Computed values

At the r²SCAN + T-matrix and Boltzmann transport level, Cu at an interstitial site in 4H-SiC (P63mc) (4H, q = +1, without phonon-carrier scattering, n_def = 1×10²⁰ cm⁻³) (remark: this method missed its lab check on dopants that give free carriers; the defect's scattering is probably a little low) shows an average inverse phonon lifetime due to defects at 2 THz of 0.63 ns⁻¹, an average inverse phonon lifetime due to defects at 3 THz of 6.0 ns⁻¹, an average inverse phonon lifetime due to defects at 4 THz of 78 ns⁻¹, an average inverse phonon lifetime due to defects at 6 THz of 120 ns⁻¹, an average inverse phonon lifetime due to defects at 8 THz of 56 ns⁻¹ and an average inverse phonon lifetime due to defects at 12 THz of 76 ns⁻¹.
At the HSE06 (partly with r²SCAN force constants) + T-matrix and Boltzmann transport level, Fe incorporated on the Ga sublattice in monoclinic Ga2O3 (octahedral Ga site, charge +2, 3 unpaired electrons, no free-carrier scattering, 1e20 defects/cm³) (remark: the same calculation in r2SCAN missed its lab check on dopants that give free carriers; the defect's scattering is probably a little low; leaves out scattering by the defect's spin or reorientation; the change in the bonds probably reaches beyond the atoms calculated; the longest shear waves are probably too slow) shows an average inverse phonon lifetime due to defects at 1 THz of 0.54 ns⁻¹.